At the r²SCAN+rVV10 level, Au on Ge's site in Ge4Se3S (P-1) (an ordered alloy, on the 2i site with 1 S + 2 Se neighbours at a mean 2.53 Å) shows a nearest-neighbour Au–S distance, charge state 0 of 2.33 Å, a magnitude of the Au displacement from its lattice site for defect charge 0 of 0.86 Å, a nearest-neighbour Au–S distance, charge state -1 of 2.43 Å, a magnitude of the Au displacement from its lattice site for defect charge -1 of 0.85 Å, a nearest-neighbour Au–Ge distance, charge state -3 of 2.49 Å and a magnitude of the Au displacement from its lattice site for defect charge -3 of 0.36 Å.